{"formula": "clean Ru(0001)", "case": "C atom (in C12H10Mo; bonded to 2 C and Mo, and to 2 Ru of the surface; one of 2 alike) of reacted Mo(C6H6)2 (split into C12H10Mo (on Ru) and 2 × H (on Ru)), coverage = 0.99/nm2", "xc": "r2SCAN+rVV10", "remark": "other products may be lower", "length of the C–C bond [angstrom]": 1.43, "bond distance R(C–Mo) [angstrom]": 2.37, "length of the shortest bond from carbon to surface ruthenium [angstrom]": 2.02, "d_max(C–Ru_surf) [angstrom]": 2.48, "vertical distance above the highest heavy atom of the adsorbate-free surface [angstrom]": 1.8}
{"formula": "4H-silicon carbide", "sg": "P6₃mc", "case": "P_Si-Cᵢ complex, 4H host, defect charge -1, C1 with pseudo-Cs symmetry", "xc": "r²SCAN", "bond length r(C–C) in the defect center [angstrom]": 1.452, "shortest P–C bond length at the defect [angstrom]": 1.625, "total spin magnetic moment [Bohr magnetons]": 0}
{"formula": "beta-silicon nitride", "case": "C_N-C_Si complex, charge state -3, C1 symmetry", "xc": "HSE06 at r2SCAN's lattice", "remark": "further local modes may be missing", "bond length r(C–C) in the defect center [angstrom]": 1.369}
{"formula": "α-cristobalite SiO2(101) with 4.9 single silanols per nm²", "case": "C atom (in C7H9O2Si; bonded to 2 C and Si) of the adsorbed product of the step O-SiPh(OMe)2* + H2O → O-SiPh(OH)(OMe)* + MeOH (earlier: SiPh(OMe)3 binds at O-H and loses OMe as MeOH), coverage 0.61 per nm²", "xc": "r2SCAN+rVV10", "remark": "the product may have lower forms", "length of the C–C bond [angstrom]": 1.40, "bond distance R(C–Si) [angstrom]": 1.84, "vertical distance above the highest heavy atom of the adsorbate-free surface [angstrom]": 2.2}
{"formula": "m-zirconia", "case": "C_O-C_O complex, charge state +4, 3-fold coordinated O site, C1 symmetry", "xc": "RPBE at r2SCAN's lattice", "bond length r(C–C) in the defect center [angstrom]": 1.347}
{"formula": "monoclinic HfO2", "sg": "P21/c", "case": "C on O's site next to C on O's site, charge -1, at a 4-fold site of O and a 3-fold site of O, C1 symmetry", "xc": "r²SCAN", "bond length r(C–C) in the defect center [angstrom]": 1.475, "total spin magnetic moment [Bohr magnetons]": 1}
{"formula": "bare TiN(100)", "case": "C atom (in C4F5; bonded to C and 2 F; one of 2 alike) of reacted hexafluorobutadiene (split into C4F5 (on Ti) and F (on Ti)), coverage 0.86 per nm²", "xc": "r2SCAN+rVV10", "remark": "other products may be lower", "length of the C–C bond [angstrom]": 1.32, "minimum C–F bond length [angstrom]": 1.33, "largest bonded C–F distance [angstrom]": 1.36, "vertical distance above the highest heavy atom of the adsorbate-free surface [angstrom]": 2.9}
{"formula": "clean RuAl(110) slab", "case": "C atom (in C10H9Co2O4; bonded to C and 2 Co, and to 2 Ru of the surface) of reacted dicobalt hexacarbonyl tert-butylacetylene (split into C10H9Co2O4 (on Al and Ru), 2 × CO (on Ru) and H (on Ru)), coverage = 1.00/nm2", "xc": "r2SCAN+rVV10", "remark": "other products may be lower", "length of the C–C bond [angstrom]": 1.36, "minimum C–Co bond length [angstrom]": 2.07, "largest bonded C–Co distance [angstrom]": 2.08, "length of the shortest bond from carbon to surface ruthenium [angstrom]": 2.00, "d_max(C–Ru_surf) [angstrom]": 2.09, "vertical distance above the highest heavy atom of the adsorbate-free surface [angstrom]": 1.5}
{"formula": "gaseous tris(tert-butyl)gallium (Ga(tBu)3)", "case": "C atom (bonded to 3 C and Ga; one of 3 alike), single molecule in vacuum", "xc": "r2SCAN+rVV10", "length of the C–C bond [angstrom]": 1.53, "bond distance R(C–Ga) [angstrom]": 2.02}
{"formula": "clean Mo(110)", "case": "C atom (in C8H13Pt; bonded to 3 C, and to Mo of the surface) of the adsorbed product of the step Pt(MeCp)Me3 → Pt(MeCp)Me2* + Me*, coverage = 0.89/nm2", "xc": "r2SCAN+rVV10", "remark": "the product may have lower forms", "length of the C–C bond [angstrom]": 1.50, "adsorbate–surface C–Mo bond length [angstrom]": 2.09, "vertical distance above the highest heavy atom of the adsorbate-free surface [angstrom]": 2.2}
{"formula": "HZO (HfZrO₄)", "sg": "Pc", "case": "C_O-C_O complex, polar orthorhombic phase, alternating Hf and Zr (001) planes, 0 charge state, 4-fold coordinated O site, C1 symmetry", "xc": "HSE06 at r2SCAN's lattice", "bond length r(C–C) in the defect center [angstrom]": 1.360}
{"formula": "diamond (carbon)", "case": "Si_C-Cᵢ complex, charge state -2, Cs symmetry", "xc": "RPBE at r2SCAN's lattice", "d_min(C–C) at the defect [angstrom]": 1.328}